Computed values

With GGA-PBEsol, we obtain for AuBiIn2Sn(11-20) (space group P3m1) (slab thickness = 6.8 Å) a work function of 3.99 eV.
With r2SCAN meta-GGA, we obtain for cobalt aluminide(11-20) (space group P3m1) (slab thickness = 8.0 Å) a work function of 4.18 eV.
With GGA-PBEsol, we obtain for the (001) surface of Te (space group Pm-3m) (6.5 Å film) a work function of 4.74 eV. In experiments on Te (P3121), the work function is 4.7 eV (contact potential).
Calculations on a thin (110)-oriented layer of Cu8Sb (thickness ~11 Å, Mn replacing the outermost Cu atoms) with GGA-PBEsol yield a work function of 4.29 eV.
Calculations on AgBi2Pt(10-10) (space group P-3m1) (slab thickness = 11.5 Å) with GGA-PBEsol yield a work function of 4.13 eV.
With r2SCAN meta-GGA, we obtain for the (100) surface of Mg2Ru2P (space group P4/mbm) (6.0 Å film) a work function of 3.63 eV.
Calculations on Mg2Sn5(100) (space group P4/mbm) (slab thickness = 10.4 Å) with DFT-LDA yield a work function of 4.18 eV.
Calculations on a (11-20) film of TiAuAl (about 11 Å thick, with Ga for the outermost Al) with GGA-PBEsol yield a work function of 4.66 eV.
With GGA-PBEsol, we obtain for the (100) surface of YMn2PN (space group Cmcm) (7.1 Å film) a work function of 3.94 eV.
With HSE03, we obtain for Fe5Ni(010) (space group C2/m) (slab thickness = 14.6 Å) (remark: not the ground state; doubtful) a work function of 3.66 eV.
Calculations on the (100) surface of VMn2Al5 (space group I4/mmm) (3.8 Å film) with GGA-PBEsol (remark: doubtful) yield a work function of 4.49 eV.
With AM05, we obtain for CrN5Ti2Zr2(110) (space group I4mm) (slab thickness = 8.7 Å) (remark: not the ground state) a work function of 2.45 eV.
With PBEsol+SOC, we obtain for Al2CrIr(110) (space group Fm-3m) (slab thickness = 4.2 Å) a work function of 4.70 eV.
Calculations on IrRh3(111) (space group Pm-3m) (slab thickness = 10.9 Å) with mBEEF yield a work function of 5.28 eV.
With r2SCAN meta-GGA, we obtain for L12 Cu3Pd(311) (slab thickness = 5.5 Å) a work function of 4.55 eV.
Calculations on a thin (001)-oriented layer of AuTa4 (~11 Å thick ({110} of the parent cubic lattice), outermost Ta replaced by Mo) with BLYP yield a work function of 4.04 eV.
Calculations on the (100) surface of Ti2VC3 (space group I4/mmm) (6.0 Å film) with GGA-PBEsol yield a work function of 3.93 eV.
Calculations on a thin (110)-oriented layer of CaMg3Sr2 (film thickness ~9 Å, plane indexed on the ordered lattice, Ba replacing the outermost Ca atoms) with r2SCAN meta-GGA yield a work function of 2.75 eV.
With r2SCAN meta-GGA, we obtain for the (001) surface of TiAs (space group P213) (10.0 Å film) a work function of 4.30 eV.
Calculations on a thin (0001)-oriented layer of lithium metal (thickness ~15 Å, Ag replacing the outermost Li atoms) with r²SCAN+SOC yield a work function of 3.89 eV.
Calculations on Nb5Se4(101) (space group I4/m) (slab thickness = 12.9 Å) with GGA-PBEsol yield a work function of 3.81 eV.
Calculations on C4Nb4Ti(001) (space group I4/m) (slab thickness = 8.9 Å) with GGA-PBEsol yield a work function of 3.86 eV.
With r²SCAN+SOC, we obtain for PdSbSr(100) (space group I41md) (slab thickness = 6.7 Å) a work function of 3.50 eV.
With r²SCAN+rVV10, we obtain for a 2D slab of PdTe6V2 (space group C2/m) (2L) a work function of 5.09 eV.